According to transition-state theory on rev-vdW-DF2//r2SCAN+rVV10, the reaction O-[C3H9Si]* + AlEt3 → O-AlEt2* + [C3H9Si]Et (AlEt3 = triethylaluminium) at a full inhibitor layer of (dimethylamino)trimethylsilane (bound by SiMe3(NMe2) + H* → SiC3H9* + C2H7N; 2.8 per nm²), less one molecule per cell, on amorphous SiO2 with 4.1 OH/nm² (A = 1.45 nm², P = 10 Pa) (remark: not checked against measurements; one patch of a glass that a learned potential made; the slab has a lower form; with estimated vibrations) has a log10[k(250 °C)/s⁻¹] for the adsorbed precursor state reacting of -9.9.